With r²SCAN, we obtain for the Mn-Ni compound MnNi4 (Cmmm) a volume per atom of 11.1 Å³/atom.